- bare Ru(0001), reaction [C5H7O2]* + RuCpEt(CO)2 → [C5H7O2]Ru(C5H5)Et(CO)* + CO (RuCpEt(CO)2 = dicarbonyl(cyclopentadienyl)(ethyl)ruthenium) at a full inhibitor layer of acetylacetone (enol) (bound by Hacac → C5H7O2* + ½ H2; 2.5 per nm²), less one molecule per cell,, 1.57 nm² cell: rev-vdW-DF2//r2SCAN+rVV10 (remark: not checked against measurements) reaction energy to the fully separated products, referenced to the separated reactants 0.96 eV
- decomposition of surface-bound CCHCHCHCCHO to surface-bound CCCHCHCCHO and hydrogen adatom on Mo(111): RPBE//rev-vdW-DF2 (remark: not checked against measurements) reaction energy relative to isolated adsorbed species, without coadsorbate interactions -0.57 eV